{"compound": "Fe2Pd6Pt", "space_group": "P21/c", "method": "r²SCAN", "iron 3d density of states at the Fermi energy per eV per iron atom": 0.51, "palladium 4d density of states at the Fermi energy per eV per palladium atom": 0.41, "platinum 5d density of states at the Fermi energy per eV per platinum atom": 0.55}
{"compound": "Mg2Rh2PdZn5", "space_group": "P4/mbm", "method": "r²SCAN", "rhodium 4d density of states at the Fermi energy per eV per rhodium atom": 0.44, "palladium 4d density of states at the Fermi energy per eV per palladium atom": 0.20, "zinc 3d density of states at the Fermi energy per eV per zinc atom": 0.009}
{"compound": "Pt2P", "space_group": "Cmc21", "method": "r²SCAN", "platinum 5d density of states at the Fermi energy per eV per platinum atom": 0.18, "phosphorus 3p density of states at the Fermi energy per eV per phosphorus atom": 0.25}
{"compound": "Ti4SbAsN2", "space_group": "P-6m2, no. 187", "method": "r²SCAN", "titanium 3d density of states at the Fermi energy per eV per titanium atom": 0.80, "antimony 5s density of states at the Fermi energy per eV per antimony atom": 0.015, "antimony 5p density of states at the Fermi energy per eV per antimony atom": 0.52, "arsenic 4s density of states at the Fermi energy per eV per arsenic atom": 0.011, "arsenic 4p density of states at the Fermi energy per eV per arsenic atom": 0.12, "nitrogen 2p density of states at the Fermi energy per eV per nitrogen atom": 0.069}